An O atom (bonded to 1 In, 1 Ga and 2 Zn; 2.85 Å from the defect) at interstitial H (charge +1; as a hydroxyl; nearest metals Zn at 2.2 Å, In at 2.6 Å, Ga at 2.7 Å, In at 2.8 Å and Ga at 2.9 Å) in amorphous InGaZnO4 was studied in r²SCAN (remark: not checked against measurements; a learned potential made the glass; without the cell's charged background, about 0.2 eV higher per unit of positive charge; with the core hole its sign may differ), where its O 1s XPS binding energy shift (initial-state approximation) referenced to the mean of all O sites in the defect-free film equals 0.56 eV and its initial-state O 1s core-level binding energy shift relative to the same atom in the defect-free structure equals 0.00 eV.